NiGe (space group P4/nmm), Pt substituting for Ni, 1 in 16
functional: r²SCAN+rVV10
remark: doubtful: it includes the strain energy of another functional's geometry
substitutional energy: -0.21 eV

SrB4O7 (space group Pmn21), H substituting for O (site 3 of 4), 1 in 28
functional: HSE06
substitutional energy: 7.24 eV

Ta2N (space group P-31m), Ba_Ta, 1 in 18
functional: BEEF-vdW
substitutional energy: 5.65 eV

HfTiAg2 (space group P4mm), Mo substituting for Hf, 1 in 8
functional: r2SCAN
substitutional energy: 1.36 eV

Fe3Ge (space group Pm-3m), Cd substituting for Fe, 1 in 24
functional: r2SCAN
remark: doubtful: it includes the strain energy of another functional's geometry
substitutional energy: 2.14 eV

MnCo2Al (space group Fm-3m), Mo_Mn, 1 in 8
functional: PET-OMat-S (machine-learned potential)
substitutional energy: 0.14 eV

Au2In (space group I4/mmm), Cu_Au, 1 in 18
functional: r2SCAN
substitutional energy: 0.36 eV

chalcopyrite CuAlSe2 (space group I-42d), Ir substituting for Al, 1 in 10
functional: LDA
remark: doubtful: it includes the strain energy of another functional's geometry
substitutional energy: 3.90 eV